LDA predicts that SnGe [Pmma] has a mean atomic volume of 27.3 Å^3/atom.
r2SCAN gives V_Nb^{×} in Ti2NbPd9 [P4/mmm, No. 123] (48-atom cell) (remark: doubtful) a density of states within about 0.4 eV of the Fermi energy of 0.584 states/eV per atom.
r²SCAN+D3(BJ) predicts that V_Cd^{×} in Cd3Sn3WO12 [R3, No. 146] (38-atom cell, from the pure elements) has a formation energy E_f of 5.80 eV.
HSE06 gives a (001) slab of Hf3CoGe2 [Pnma, No. 62] (15.4 Å film) (remark: doubtful: it includes the strain energy of another functional's geometry) a surface energy per unit area of 1.97 J/m^2.
r2SCAN predicts that Ba2IrNiZn6 [R-3m, No. 166] has a computed Eg of 0.00 eV.
PBEsol gives V_Au^{×} (next to 4 Al, 6 Au, 3 Mg and 1 Sc) in MgScAu4Al2 [R-3m, No. 166] (32-atom cell, from the pure elements) a formation energy E_f of 1.01 eV.
PBEsol gives FeCo3Pt2Ni6 [Immm, No. 71] a magnetization M of 1.05 μB per atom.
LDA gives a (11-20) slab of Mg2NiSi [P63/mmc, No. 194] (10.2 Å film) a work function φ of 4.23 eV.
HSE06 gives Sb_Pb in LiZrRhPb [F-43m, No. 216] (1 in 8) a computed max. energy gap near EF of 1.530 eV and a computed energy gap between occupied and unoccupied states of 0.000 eV.
MACE-MPA-0 (machine-learned potential) gives O_i^{×} in MgY2Sn9 [P4/mmm, No. 123] (24-atom cell, from the pure elements) a formation energy E_f of -2.70 eV.
r²SCAN+D3(BJ)-ATM gives Bi_Sn in Mg2SnZnO4 [Pm, No. 6] (1 in 4) a ΔE_sub of 1.54 eV.
HSE06+D3(BJ) predicts that Sb_Se^{×} (site 1 of 4) in Sb6S2Se4Te3 [P1, No. 1] (30-atom cell, from the pure elements) (remark: doubtful: it includes the strain energy of another functional's geometry) has a formation energy E_f of 0.80 eV.
r2SCAN gives Al2Ge2O7 [P21/m, No. 11] an a of 4.870 angstrom, a cell length b of 6.849 angstrom and a cell parameter along the c axis of 7.594 angstrom.
r²SCAN+SOC predicts that Ti2TaMo3 [P3m1, No. 156] (remark: doubtful: it includes the strain energy of another functional's geometry) has an enthalpy of formation of -0.09 eV atom⁻¹.
HISS predicts that a (110) slab of MgScRhPd [F-43m, No. 216] (4.5 Å film) has a work function φ of 3.88 eV.
HSE06 predicts that Se_O (4-fold site) in Ca5Ir3O12 [P-62m, No. 189] (1 in 24) has a density of states within about 0.4 eV of the Fermi energy of 0.288 states/eV per atom.
HSE06 gives a (100) slab of AgInS2 [Pmn21, No. 31] (6.2 Å film) an ionization energy of 6.35 eV.
PBEsol gives a (11-20) slab of Hf4AuGaN2 [P-6m2, No. 187] (6.4 Å film) a work function φ of 3.39 eV.
PBEsol predicts that YbNi2P2 [Fmmm, No. 69] (remark: doubtful: it relaxed to a cell whose proportions differ from the given one's by over 8%) has a compression modulus of 151 GPa.
r2SCAN predicts that a neutral Zr-on-Hf antisite in Hf3Zr7Ga3Sb3 [P-62m] (32-atom cell, from the pure elements) has a formation energy E_f of -0.34 eV.
PBEsol+DMFT gives ZrNb2WS8 [Pmm2, No. 25] a largest screened d-shell local moment in the paramagnetic phase of 0.347 Bohr magnetons, a max. d-shell μ_inst of 1.692 Bohr magnetons and a quasiparticle mass enhancement factor m*/mb of 1.148.
r2SCAN gives Si_B in a sheet of UB2O6 (1 in 6) (remark: doubtful: the cell isn't fully relaxed) a work function φ of 5.23 eV.
HSE06 gives SrCaMg4O6 [C2] a computed Eg of 5.45 eV.
r²SCAN+rVV10 gives a (101) slab of Ta4VMn5 [P4/mmm, No. 123] (5.9 Å film) a density of states within about 0.2 eV of the Fermi energy of 0.708 states/eV per atom.